First-principles data

1. amorphous HfO2 bearing 6.7 OH groups per square nanometer, surface Hf atom (bonded to 5 O; 3.1 Å below the adsorbate-free surface's top heavy atom) beside reacted SiH2 (turned into H3OSi (with OH from the slab, on O)), adsorbate coverage of 0.84 per nm²: r2SCAN on r2SCAN+rVV10 geometries (remark: one small patch, and a learned potential made the glass; other products may be lower; less sure, as electrons probably drifted into a level that the hole pulls down) Bader charge of Hf (with the core hole, counting its charge) 2.14 e
2. ordered Hf0.5Zr0.5O2 (No. 7), yttrium dopant on a zirconium site next to a fluorine dopant on an oxygen site, ferroelectric orthorhombic phase with alternating (001) planes of Hf and Zr, q = 0, at the O site neighboring 2 Zr at 2.04–2.16 Å and 1 Hf at 2.13 Å: r2SCAN Bader charge of Hf (one atom 3.0 Å from the defect's centre) 2.66 e, Bader charge of Zr (one atom 3.0 Å from the defect's centre) 2.67 e, Bader charge of O (mean over 2 atoms 3.0 Å from the defect's centre) -1.32 e, Bader charge of O (mean over 2 atoms 3.3 Å from the defect's centre) -1.35 e, Bader charge of O (one atom 3.4 Å from the defect's centre) -1.33 e, Bader charge of O (one atom 3.5 Å from the defect's centre) -1.34 e